First-principles data

PBE0-1/3 run on SrSnSO6 [P312, #149] finished: bulk modulus B = 123 GPa
r2SCAN meta-GGA run on chalcopyrite AgGaSe2 finished: bulk modulus B = 58 GPa; vs measured: bulk modulus = 65 GPa (chalcopyrite)
DFT (PBEsol) run on LiTcF6 [Fm-3m, #225] finished: bulk modulus B = 33 GPa
DFT (PBEsol) run on Li2MgZnAs2 [P-4m2, #115] finished: bulk modulus B = 54 GPa
DFT (PBEsol) run on ZnSiO3 [Amm2, #38] finished: bulk modulus B = 109 GPa; vs measured: ZnSiO3 (ilmenite): bulk modulus = 216 GPa (K' assumed 4, static compression XRD)
SevenNet-0 (machine-learned potential) run on BaSr3Cd2Sb4 [Cm, #8] (remark: doubtful: it relaxed to a cell whose proportions differ from the given one's by over 8%) finished: bulk modulus B = 25 GPa
SevenNet-0 (machine-learned potential) run on Pd2Ni4ZnCd5 [I4/mmm, #139] finished: bulk modulus B = 121 GPa
DFT (PBEsol) run on Ti2Pt2Au2InAl [P-4m2, #115] finished: bulk modulus B = 163 GPa
PET-OMAD-S (machine-learned potential) run on ordered BaSe0.5Te0.5 [R-3m, #166] finished: bulk modulus B = 34 GPa
PET-OMat-S (machine-learned potential) run on OsTeSe [Pmn2_1, #31] finished: bulk modulus B = 134 GPa
DFT (PBEsol) run on MgYZn2Ga [I-4m2, #119] finished: bulk modulus B = 73 GPa
MACE-MPA-0 (machine-learned potential) run on Ti6Cd2Cu [Fmmm, #69] finished: bulk modulus B = 106 GPa
DFT-LDA run on Sn2Ge2STe3 [Pm, #6] finished: bulk modulus B = 33 GPa
PET-OMat-S (machine-learned potential) run on BeMg3S3Se [R3m, #160] finished: bulk modulus B = 56 GPa
PET-OMat-S (machine-learned potential) run on Zn2SeTe [I-42d] finished: bulk modulus B = 48 GPa
DFT (PBEsol) run on SrLa2AlC [P4/mmm, #123] finished: bulk modulus B = 51 GPa
SevenNet-l3i5 (machine-learned potential) run on TiGa2Al [I-4m2, #119] finished: bulk modulus B = 110 GPa
DFT (PBEsol) run on Ba2In2O5 [P4/mmm] finished: bulk modulus B = 105 GPa
HSE06 hybrid DFT run on CaFeMnP2 [I-4m2, #119] finished: bulk modulus B = 91 GPa
PET-OMAD-S (machine-learned potential) run on Mg4SnSe2Te3 [R3m] finished: bulk modulus B = 52 GPa
DFT (PBEsol) run on La2PSe [P4/mmm, #123] finished: bulk modulus B = 80 GPa
PET-OMat-S (machine-learned potential) run on La2AuCuGe2 [P-6m2, #187] finished: bulk modulus B = 75 GPa
HSE06 hybrid DFT run on TaNiAl2 [P4/mmm] finished: bulk modulus B = 170 GPa
PET-OMat-S (machine-learned potential) run on Mn4Pd3Fe [P4/mmm, #123] finished: bulk modulus B = 113 GPa
MACE-MPA-0 (machine-learned potential) run on Sc3Pt2Ga [P4/mmm, #123] finished: bulk modulus B = 108 GPa
DFT (PBEsol) run on Hf2CdN [Cmcm, #63] finished: bulk modulus B = 148 GPa
HSE06 hybrid DFT run on BaMgGaSn2 [I-4m2, #119] finished: bulk modulus B = 39 GPa
PET-MAD-S 1.6 (machine-learned potential) run on Cu4AlSn [F-43m, #216] finished: bulk modulus B = 112 GPa
DFT (PBEsol) run on Zr6PdSi2 [P-62m] finished: bulk modulus B = 131 GPa
SevenNet-0 (machine-learned potential) run on InGa2Al2As5 [I-4m2, #119] finished: bulk modulus B = 56 GPa
GAM run on CsRbHOCl [P1, #1] finished: bulk modulus B = 12 GPa
DFT (PBEsol) run on Fe2PtPd [P4/mmm] finished: bulk modulus B = 215 GPa